DFT results

crystal & symmetry & theory & remark & result \\
\hline
1T-PtS2 & - & HSE06 with spin–orbit coupling & - & thermoelectric power of the undoped crystal at 600 K -419 μV/K; thermoelectric power of the undoped crystal at 900 K -270 μV/K \\
tetragonal K2PdBr4 & P4/mmm, no. 123 & r²SCAN with spin–orbit coupling & The undoped crystal's own electrons and holes change the coefficient by 10 μV/K or more up to 10¹⁸ per cm³ at 900 K, and the second set's often at heavier doping and lower temperature too. Those values hang on the gap, and on giving electrons and holes the same relaxation time. r2SCAN usually makes a gap too narrow. HSE06 gives these bands a gap of 2.42 eV & intrinsic a-axis thermopower at 900 K -812 μV/K; intrinsic Seebeck coefficient along the c axis at 900 K 644 μV/K \\
monoclinic PtAu2F6 & P21/c, no. 14 & HSE06 with spin–orbit coupling & - & S (undoped, highest-σ direction, 900 K) 333 μV/K; intrinsic Seebeck coefficient along the second most conductive axis at 900 K -850 μV/K; 900 K undoped thermopower along the axis of third-highest σ -460 μV/K \\
orthorhombic SrSnSeS & Pmm2, no. 25 & HSE06 with spin–orbit coupling & - & intrinsic Seebeck coefficient along the c axis at room temperature -151 μV/K; intrinsic Seebeck coefficient along the c axis at 600 K -121 μV/K; intrinsic Seebeck coefficient along the c axis at 900 K -118 μV/K \\
monoclinic RhSnTe & P21/c, no. 14 & r²SCAN with spin–orbit coupling & The undoped crystal's own electrons and holes change the coefficient by 10 μV/K or more up to 10¹⁸ per cm³ at 300 K, up to 10¹⁹ at 600 K and up to 10²⁰ at 900 K, and the second set's often at heavier doping and lower temperature too. Those values hang on the gap, and on giving electrons and holes the same relaxation time. r2SCAN usually makes a gap too narrow. HSE06 gives these bands a gap of 0.49 eV & 300 K undoped thermopower along the axis of third-highest σ -124 μV/K; 600 K undoped thermopower along the axis of third-highest σ -44 μV/K; 900 K undoped thermopower along the axis of third-highest σ -31 μV/K \\
monoclinic Cu2ZnSnSe3S & Cm, no. 8 & r²SCAN with spin–orbit coupling & The undoped crystal's own electrons and holes change the coefficient by 10 μV/K or more up to 10¹⁹ per cm³ at 300 K, up to 10²⁰ at 600 K and up to 10²⁰ at 900 K, and the second set's often at heavier doping and lower temperature too. Those values, of which some even have their sign reversed, hang on the gap, and on giving electrons and holes the same relaxation time. r2SCAN usually makes a gap too narrow. HSE06 gives these bands a gap of 0.68 eV & thermoelectric power of the undoped crystal at room temperature -75 μV/K; thermoelectric power of the undoped crystal at 600 K -62 μV/K; thermoelectric power of the undoped crystal at 900 K -60 μV/K \\
hexagonal HoCuGe & P63/mmc, no. 194 & HSE06 & - & thermoelectric power of the undoped crystal at room temperature -12 μV/K; thermoelectric power of the undoped crystal at 600 K -23 μV/K; thermoelectric power of the undoped crystal at 900 K -30 μV/K \\
monoclinic Bi3AsS3 & P21/m, no. 11 & r²SCAN with spin–orbit coupling & The undoped crystal's own electrons and holes change the coefficient by 10 μV/K or more up to 10¹⁹ per cm³ at 300 K, up to 10²⁰ at 600 K and up to 10²⁰ at 900 K, and the second set's often at heavier doping and lower temperature too. Those values hang on the gap, and on giving electrons and holes the same relaxation time. r2SCAN usually makes a gap too narrow. HSE06 gives these bands a gap of 0.05 eV & thermoelectric power of the undoped crystal at room temperature 42 μV/K; thermoelectric power of the undoped crystal at 600 K 36 μV/K; thermoelectric power of the undoped crystal at 900 K 5 μV/K \\